DFT results

HSEsol predicts that ZnTaO3 (P-31m) has a net moment of 0.00 μB per atom.
DFT-r2SCAN predicts that MnMoN2 (Pbcm, No. 57) has a net moment of 0.00 μB per atom.
DFT-r2SCAN predicts that Ca2Ga2GeO7 (P21, No. 4) has a net moment of 0.00 μB per atom.
r2SCAN+rVV10 predicts that Ba6Rh2Ag (P-31m, No. 162) has a net moment of 0.00 μB per atom.
DFT-HSE06 gives InGeTe3 (R-3, No. 148) a net moment of 0.00 μB per atom.
DFT-r2SCAN gives Gd5Bi3 (P63/mcm, No. 193) a net moment of 0.00 μB per atom.
DFT-r2SCAN gives NaPt5Be4 (Pmmm) a net moment of 0.00 μB per atom.
r2SCAN+U predicts that Ag2CuFeO4 (P2/m, No. 10) has a net moment of 0.00 μB per atom.
DFT-HSE06 predicts that Cu2HgSiTe3Se (Cm) has a net moment of 0.00 μB per atom.
DFT-r2SCAN gives PtAg7 (Fm-3m, No. 225) a net moment of 0.00 μB per atom.
DFT-r2SCAN gives PdAl2 (Fm-3m, No. 225) a net moment of 0.00 μB per atom.
DFT-r2SCAN predicts that Ca7Ge3N2 (C2/m, No. 12) has a net moment of 0.00 μB per atom.
optB86b-vdW predicts that Sn2Te (Cmcm, No. 63) has a net moment of 0.00 μB per atom.
r2SCAN+rVV10 gives ordered Mg0.5Cd0.5Po (R3m, No. 160) a net moment of 0.00 μB per atom.
DFT-r2SCAN gives PrNi2As2 (P4/nmm) (remark: 4f moments left out) a net moment of 0.00 μB per atom.
DFT-r2SCAN gives CuRuO4 (P2/c) a net moment of 0.17 μB per atom.
DFT-r2SCAN predicts that MgTi3Co4 (R-3m) has a net moment of 0.25 μB per atom.
r2SCAN+U gives GaMoO3 (C2/c, No. 15) a net moment of 0.00 μB per atom.
DFT-r2SCAN gives Sc6OsO12 (R-3, No. 148) (remark: the magnetic order is undecided) a net moment of 0.11 μB per atom.
r2SCAN+rVV10 predicts that Nb8Fe (R-3) has a net moment of 0.00 μB per atom.
DFT-r2SCAN predicts that PbSc2S4 (Pnma, No. 62) has a net moment of 0.00 μB per atom.
r2SCAN+U gives HfV2O7 (Pa-3, No. 205) a net moment of 0.00 μB per atom.
DFT-r2SCAN gives CoGa2Al6 (P-1, No. 2) a net moment of 0.00 μB per atom.
DFT-HSE06 gives Al5P3Se3 (Cm) a net moment of 0.00 μB per atom.
r2SCAN+rVV10 gives ScSbS3 (P21/m) a net moment of 0.00 μB per atom.
r2SCAN+rVV10 gives BaAg2SnS4 (I222, No. 23) a net moment of 0.00 μB per atom.
DFT-r2SCAN gives ordered AlAs0.5P0.5 (P-4m2, No. 115) a net moment of 0.00 μB per atom.
DFT-r2SCAN gives Sc5WRu6 (Cmmm, No. 65) a net moment of 0.00 μB per atom.
DFT-r2SCAN predicts that TiRu6P4 (P-6m2, No. 187) has a net moment of 0.00 μB per atom.
DFT-HSE06 gives ScVO2(TeO3)2 (P21/c, No. 14) a net moment of 0.00 μB per atom.
DFT-HSE06 gives CaCN2 (R-3m, No. 166) a net moment of 0.00 μB per atom.
DFT-r2SCAN predicts that Pd5Ge2 (C2/c, No. 15) has a net moment of 0.00 μB per atom.